[r2SCAN+rVV10 and r2SCAN] CdAlAsSe (R3m, rhombohedral): frequency of the most intense Raman mode = 50 1/cm, percent of the area under the Raman spectrum due to the strongest band = 45, scattering efficiency of the strongest Raman line = 500 ×10⁻⁹ per cm per sr, summed Raman efficiency ΣS_i (all peaks) = 1100 ×10⁻⁹ per cm per sr, isotropic average of the electronic dielectric tensor = 7.42
[DFT (r2SCAN)] MgAl2S4 (magnesium thioaluminate) (Pnma, orthorhombic): frequency of the most intense Raman mode = 372 1/cm, percent of the area under the Raman spectrum due to the strongest band = 38, scattering efficiency of the strongest Raman line = 170 ×10⁻⁹ per cm per sr, summed Raman efficiency ΣS_i (all peaks) = 440 ×10⁻⁹ per cm per sr, isotropic average of the electronic dielectric tensor = 4.96
[DFT (r2SCAN)] MgZn2WO6 (R3, rhombohedral): frequency of the most intense Raman mode = 828 1/cm, percent of the area under the Raman spectrum due to the strongest band = 30, scattering efficiency of the strongest Raman line = 470 ×10⁻⁹ per cm per sr, summed Raman efficiency ΣS_i (all peaks) = 1600 ×10⁻⁹ per cm per sr, isotropic average of the electronic dielectric tensor = 4.63
[r2SCAN+rVV10 and r2SCAN] NbOCl3 (P-421m): frequency of the most intense Raman mode = 649 1/cm, percent of the area under the Raman spectrum due to the strongest band = 58, scattering efficiency of the strongest Raman line = 3700 ×10⁻⁹ per cm per sr, summed Raman efficiency ΣS_i (all peaks) = 6300 ×10⁻⁹ per cm per sr, isotropic average of the electronic dielectric tensor = 3.85